DFT results

Gd in place of Ga at the 180° domain wall on (21-30) in wurtzite GaN, an IDB* with a kink every 2½ cells, whose step moves those kinks, charge 0, one defect per 87 Å² of wall by LDA on r2SCAN+rVV10 geometries (remark: not checked against measurements) -> barrier for the wall to step through the defect (easier direction) 0.835 eV, barrier for the wall to step through the defect (harder direction) 0.850 eV, highest overall climb for the wall to pass the defect (easier direction) 1.300 eV, highest overall climb for the wall to pass the defect (harder direction) 1.392 eV, barrier for the same area of wall without the defect 1.146 eV
Mg replacing Ti at the 180° (100) DW in tetragonal-phase BaTiO₃, epitaxially strained to SrTiO₃ (a and b fixed), charge state q = -2, defect at fractional coordinates (0.5, 0.5, 0.5) of the non-polar parent cell, one defect per 65 Å² of wall, planar wall motion by LDA on r2SCAN+rVV10 geometries (remark: not checked against measurements; the defect partly reverses its neighbours; uncorrected for its images' field, which can attract the wall; may not be converged with the cell's length) -> barrier for the wall to step through the defect (easier direction) 0.148 eV, barrier for the wall to step through the defect (harder direction) 0.148 eV, highest overall climb for the wall to pass the defect (easier direction) 0.414 eV, highest overall climb for the wall to pass the defect (harder direction) 0.415 eV
Zr substituting for Al at the 180° domain wall on (213̄0) in wurtzite AlN, IDB*-type boundary kinked every 2½ cells, advancing by displacement of its kinks, defect in the +1 charge state, 123 Å² of wall per defect by HSE06 on r2SCAN+rVV10 geometries (remark: not checked against measurements; uncorrected for its images' field, which can attract the wall) -> barrier for the wall to step through the defect (easier direction) 0.987 eV, barrier for the wall to step through the defect (harder direction) 0.997 eV, highest overall climb for the wall to pass the defect (easier direction) 1.577 eV, highest overall climb for the wall to pass the defect (harder direction) 1.577 eV
Sc impurity replacing Zr at the 180° DW on (010) in the polar o-phase (Pca2_1) of ZrO₂, tetragonal order parameter of opposite sign on the two sides, polar layers in registry, local Pbca stacking, charge q = -1, defect at (0, 0, 0) referred to the nonpolar parent cell, 54 Å² of wall per defect, wall moves by O shifting across the cation plane by HSE06 on r2SCAN+rVV10 geometries (remark: not checked against measurements; uncorrected for its images' field, which can attract the wall) -> barrier for the wall to step through the defect (easier direction) 0.819 eV, barrier for the wall to step through the defect (harder direction) 0.825 eV, highest overall climb for the wall to pass the defect (easier direction) 0.819 eV, highest overall climb for the wall to pass the defect (harder direction) 0.825 eV